Crystal & Space group & System & Method & Remark & Result \\
\hline
wurtzite AlN & P63mc & interstitial Zn, charge +2, no free-carrier scattering, 1e20 defects/cm³ & HSE06 (partly with r²SCAN force constants) + T-matrix and Boltzmann transport & the same calculation in r2SCAN missed its lab check on dopants that give free carriers; the defect's scattering is probably a little low & 300 K lattice thermal conductivity k_⊥c 125 W/(m K); lattice contribution to the thermal conductivity in the c direction at 300 K 112 W/(m K) \\
decomposition of surface-bound AlHCl to surface-bound AlH and chlorine adatom on Rh(111) & - & - & RPBE//rev-vdW-DF2 & this method puts whole depositions too far uphill; a bond is so stretched that an adsorbate may be little more than its pieces & ΔE_rxn (species adsorbed separately) 0.97 eV \\
bare Ru(0001) & - & one impact of a neutral 25 eV F atom, incident along the normal, aimed at a point 0.1 Å from the highest Ru atom, on a line that passes 0.10 Å from Ru at the top and 1.48 Å from Ru 2.0 Å below the top, slab at 0 K, depths below the host's highest atom, negative above it & r²SCAN molecular dynamics & one trajectory, not a mean & change in potential energy ΔU at t = 25.4 fs 2.05 eV; change in potential energy ΔU at t = 66 fs 9.08 eV; change in potential energy ΔU at t = 107.6 fs 10.12 eV \\
OH-terminated α-cristobalite SiO₂(101), 4.9 single SiOH/nm² & - & reaction O-SiMe2(NMe2)* + H → O-SiMe(NMe2)* + CH4 (ligand's removal by a hydrogen atom; following O-H* + SiMe2(NMe2)2 → O-SiMe2(NMe2)* + HNMe2; the grafted Si is bonded to one O of the surface), 1.63 nm² cell & transition-state theory on rev-vdW-DF2//r²SCAN+rVV10 & not checked against measurements & log10 of the gas-surface reaction rate in s⁻¹ per free site at a reactant gas pressure of 1 Torr and 100 °C -7.8; log10 of the gas-surface reaction rate in s⁻¹ per free site at a reactant gas pressure of 1 Torr and 200 °C -5.0; log10 of the gas-surface reaction rate in s⁻¹ per free site at a reactant gas pressure of 1 Torr and 300 °C -3.2; log10 of the gas-surface reaction rate in s⁻¹ per free site at a reactant gas pressure of 1 Torr and 400 °C -2.0 \\
interstitial O in amorphous InGaZnO4 of low density (4.75 g/cm³) & - & at a site where it rests at charge 0 as a peroxide ion, with O bonded to Zn at 1.96 Å, Ga at 2.13 Å, and O bonded to Zn at 2.02 Å, In at 2.16 Å & DD-PBE0 & a learned potential made the glass; not checked against measurements, and a related check on crystals missed; a single hole may be bound too weakly; one site in one model & correlation energy U including structural relaxation 0.17 eV \\
the aqueous oxidation of the Si-Si bond of SiH2-Si on an edge of a ten-atom cage cut from silicon and capped with H, as on a (100) face (a cluster model of silicon) by H2O2 & - & 3 further explicit waters, etchant at 1 mol/L, multistep oxidation & r²SCAN-D4/SMD//B3LYP-D4 & this method missed its lab check & Gibbs free energy of the reactant complex relative to the separated reactants at 25 °C 28.4 kJ mol⁻¹; free energy ΔG_int at 25 °C of the reaction intermediate prior to bond scission relative to the free reactants 90.7 kJ mol⁻¹; Gibbs free energy change from the free reactants to the second transition state (Si–O bond forms as the Si–Si and O–O bonds break) at 25 °C 102.0 kJ mol⁻¹; relative Gibbs energy of the post-reaction complex (25 °C, separated reactants as zero) -428.2 kJ mol⁻¹ \\
wurtzite Al0.83Sc0.17N with Gd on 2.08% of the cation sites & - & stress-free, one quasi-random Al39Sc8GdN48 cell, lowest unconstrained path found for polarization reversal in 48 formula units & PBEsol & not checked against measurements & polarization switching barrier 73.4 meV per formula unit \\
gas-phase reaction Hf(N(CH3)2)3Cp + Si(OH)(NH2)3 → Hf(OSi(NH2)3)(N(CH3)2)3 + CpH & - & second reactant: a molecular model of a silanol on nitride; surface modeled: silicon nitride & transition-state theory with Eckart tunneling on PW6B95-D3(BJ)//ωB97X-D3(BJ) & not checked against measurements; another of the model's groups binds in the highest saddle, which may lie too low & log10 k at 100 °C (high-pressure limit, k in cm³ molecule⁻¹ s⁻¹) -20.1; log10 k at 200 °C (high-pressure limit, k in cm³ molecule⁻¹ s⁻¹) -19.6; log10 k at 300 °C (high-pressure limit, k in cm³ molecule⁻¹ s⁻¹) -19.2; log10 k at 400 °C (high-pressure limit, k in cm³ molecule⁻¹ s⁻¹) -18.9 \\
rearranged a-Si₃N₄ slab with NH₂ and NH species & - & one impact of a neutral 35 eV Ar atom, incident along the normal, aimed at a point 0.1 Å from the middle of the widest gap between the top atoms, on a line that passes 1.87 Å from H 2.1 Å below the top and 0.54 Å from N 3.1 Å below the top, slab at 0 K, depths below the host's highest atom, negative above it & r²SCAN molecular dynamics & the total energy wasn't well conserved; one trajectory, not a mean; a learned potential made the glass & E_k(projectile) at t = 42.4 fs 5.51 eV; E_k(projectile) at t = 96.5 fs 0.75 eV; E_k(projectile) at t = 208.5 fs 0.91 eV; E_k(projectile) at t = 254.4 fs 1.92 eV; E_k(projectile) at t = 313.1 fs 2.25 eV \\
the reaction Al(CH3)3* → Al(CH3)2* + CH3* on Co(0001) & - & - & r²SCAN+rVV10//rev-vdW-DF2 & the same calculation in rev-vdW-DF2 missed its lab check; it probably has a faster way to split; no saddle, as the path falls straight to the products; a reactant or product has no intact minimum & E_max(proposed path) − E(gas-phase reactant) -1.55 eV \\
fcc Rh(111) / D022 Al3Ti(112) junction & - & listed from the bottom up, matched at 13:3 surface cells, strained by up to 2.2%, each crystal's close-packed rows turned from the last one's by 21° & PBEsol + Landauer transport & the same calculation in r2SCAN missed its lab check on sharp joins of pure metals; an idealized interface & specific resistance (resistance × area) 1.44 fΩ m²; electron reflection coefficient R (mean), bottom Rh side incidence 82.8 %; mean reflection probability, electrons incident from upper Al₃Ti 26.2 %; conductance per area from the Landauer formula 0.3785 ×10¹⁵ S/m² \\
bare (0001)-oriented α-Al₂O₃ substrate & - & ordered monolayer of the thiol C11H22S (R-SH → RS* + H*, R = undec-10-enyl, H* on a surface anion), 3.41 molecules per nm², 2 per cell & optB88-vdW on rev-vdW-DF2 geometries & not checked against measurements & reaction energy per molecule relative to the uncoated surface and gas-phase molecules (negative = favorable) -2.63 eV \\
amorphous multicomponent oxide with In, Ga and Zn cations in a mole ratio of 2:1:3 & - & Zn atom (neighbours O at 1.94, 1.99 and 2.01 Å; H at 1.70 Å; nearest metal Zn at 2.90 Å; 1.7 Å from the defect) at interstitial H (charge 0; as H on metal; nearest metals Zn at 1.7 Å, Zn at 1.7 Å, Zn at 2.6 Å, Zn at 2.8 Å and Zn at 3.1 Å) & HSE06 on r²SCAN geometries & a learned potential made the glass; this form is never the stable one in HSE06 & s-projected atomic spin population (PAW sphere) -0.010 electrons; α minus β p-electron population in the atom's PAW sphere 0.017 electrons; d contribution to the atomic spin moment inside the PAW sphere 0.043 electrons \\
Hf(OiPr)4 adsorbed on Si(100)-(2×1), with one Cl on each dimer atom & - & coverage 0.42 per nm², intact & r²SCAN+rVV10 & - & closest nonbonded contact between adsorbate Hf and surface Cl 3.92 angstrom; largest change in Hf–O bond distance upon adsorption 0.022 angstrom \\
SiFN(CH3)2 adsorbed on Si-terminated hexagonal MoSi2(10-11) & - & - & rev-vdW-DF2 & this method missed its lab check & formation energy with gas-phase CH₄, NH₃, SiH₄, HF and H₂ molecules as reference -1.22 eV \\
gaseous MnH2 & - & name: manganese dihydride & binary-encounter-Bethe (BEB) theory on Hartree-Fock orbitals with an ωB97M-V threshold & not checked against measurements; Hartree-Fock's electronic state may differ from DFT's & rate coefficient for ionization by electron impact (Maxwell–Boltzmann distribution, k_BT_e = 2 eV) 2.1e-16 m³/s; rate coefficient for ionization by electron impact (Maxwell–Boltzmann distribution, k_BT_e = 3 eV) 1.6e-15 m³/s; rate coefficient for ionization by electron impact (Maxwell–Boltzmann distribution, k_BT_e = 5 eV) 9e-15 m³/s; rate coefficient for ionization by electron impact (Maxwell–Boltzmann distribution, k_BT_e = 10 eV) 4e-14 m³/s \\
C₂H₃N₃ binding to [Ga(C₂H₃N₃)(H₂O)₅]³⁺ in water (giving [Ga(C₂H₃N₃)₂(H₂O)₄]³⁺ + H₂O) & - & ligand, in any protonation state: 1,2,4-triazole & PBE0-D3(BJ)/SMD//B3LYP-D4 with 12 explicit outer waters & the same calculation in ωB97M-V/SMD missed its lab check; the method's mean absolute error on like measurements is 2.2 log units; a structure keeps a stray imaginary mode & log K for binding at 25 °C -1.8 \\
penetration of atomic carbon into the silicon-terminated (112) surface of tetragonal-phase WSi₂ & - & 1.2 C atoms/nm², from its most stable site up to 2.15 Å deep to that 2.15 to 4.3 Å deep & r²SCAN+rVV10 + harmonic transition-state theory on rescaled rev-vdW-DF2 geometries and vibrations & not checked against measurements; the saddle leads to a state with a displaced host atom & log₁₀ rate constant (s⁻¹) at 200 °C -4.5; log₁₀ rate constant (s⁻¹) at 300 °C -1.4; log₁₀ rate constant (s⁻¹) at 400 °C 0.8 \\
AlH₂I_ads on molybdenum (110) & - & - & RPBE//rev-vdW-DF2 & the same calculation in rev-vdW-DF2 missed its lab check; a bond is so stretched that an adsorbate may be little more than its pieces & chemisorption or physisorption energy (negative if bound) -2.83 eV; formation energy (reference species: Al(s), HI(g), H₂(g)) -2.94 eV \\
Cu & Fm3̄m & Zr_Cu + C_i defect complex, 108-site supercell, 2.10 Å apart, sharing 4 host neighbours, C beside 5 Cu & PBEsol on rescaled r²SCAN geometries & not checked against measurements & E_bind (> 0 attractive, < 0 repulsive) 0.449 eV \\
gas-phase dissociative ionization e⁻ + HfCp(NMe2) → Hf(NMe2)⁺ + Cp + 2 e⁻ & - & - & r²SCAN-D4//ωB97X-D3(BJ) & not checked against measurements & thermochemical onset at 0 K 10.05 eV \\
clean (1̄11) face of HfO₂ in the monoclinic phase & - & Cl atom (in Cl2Hf; bonded to Hf) of the adsorbed product of the step HfCl3* → HfCl2* + Cl* (earlier: HfCl4 dissociates at its bond to Cl), coverage 0.76 per nm² & r²SCAN ΔSCF on r²SCAN+rVV10 geometries & its lab check passed, but had no case like this; the product may have lower forms & Cl 2p3/2 XPS binding energy referred to the vacuum level of the surface before adsorption and calibrated to a single measured peak 203.82 eV \\
Ir & Fm3̄m & interstitial I diffusion, on the way I takes a site of Ir and pushes that atom out, under 1 bar each of HI and H2, as if the solution stayed dilute and no compound formed & r²SCAN+rVV10 + harmonic transition-state theory on rescaled r²SCAN geometries and vibrations & not checked against measurements; the small cell strains the interstitial, raising its energy; the small cell strains the saddle, raising its energy & common logarithm of the permeability coefficient in atoms per metre per second at 100 °C -180.0; common logarithm of the permeability coefficient in atoms per metre per second at 400 °C -92.3; common logarithm of the permeability coefficient in atoms per metre per second at 800 °C -51.5 \\
dissociative attachment process e + SnCl₃(NH₂) → Cl + SnCl₂(NH₂)⁻ in the gas phase & - & - & r²SCAN-D4//ωB97X-D3(BJ) & not checked against measurements & thermochemical onset at 0 K 0.23 eV \\